First-principles data

Calculations on NaAuTe (F-43m) with LDA yield a polycrystalline longitudinal elastic wave velocity vl of 3.355 km s⁻¹, a S-wave velocity of the polycrystalline material of 1.733 km s⁻¹ and a θD from elastic constants of 201.6 K.

With PBEsol, we obtain for GaAl2As3 (Cmc21) a polycrystalline longitudinal elastic wave velocity vl of 5.407 km s⁻¹, a S-wave velocity of the polycrystalline material of 3.053 km s⁻¹ and a θD from elastic constants of 356.7 K.

Calculations on TiMoZn4 (F-43m) with SevenNet-0 (machine-learned potential) yield a polycrystalline longitudinal elastic wave velocity vl of 4.943 km s⁻¹, a S-wave velocity of the polycrystalline material of 2.398 km s⁻¹ and a θD from elastic constants of 329.7 K.

With PET-OMAD-S (machine-learned potential), we obtain for Cs2SiH6 (Fm-3m) a polycrystalline longitudinal elastic wave velocity vl of 2.820 km s⁻¹, a S-wave velocity of the polycrystalline material of 1.536 km s⁻¹ and a θD from elastic constants of 201.4 K.

Calculations on Zr6PtPd (Pm-3) with MACE-MPA-0 (machine-learned potential) yield a polycrystalline longitudinal elastic wave velocity vl of 4.452 km s⁻¹, a S-wave velocity of the polycrystalline material of 1.847 km s⁻¹ and a θD from elastic constants of 227.5 K.

With PET-OMat-S (machine-learned potential), we obtain for HfAuIn (F-43m) a polycrystalline longitudinal elastic wave velocity vl of 3.849 km s⁻¹, a S-wave velocity of the polycrystalline material of 2.020 km s⁻¹ and a θD from elastic constants of 238.3 K.

Calculations on ScBi3As4O16 (P2) with PBEsol yield a polycrystalline longitudinal elastic wave velocity vl of 5.271 km s⁻¹, a S-wave velocity of the polycrystalline material of 2.613 km s⁻¹ and a θD from elastic constants of 376.8 K.

With HSE06, we obtain for TiNbAl2 (Pmn21) a polycrystalline longitudinal elastic wave velocity vl of 7.137 km s⁻¹, a S-wave velocity of the polycrystalline material of 4.106 km s⁻¹ and a θD from elastic constants of 536.2 K.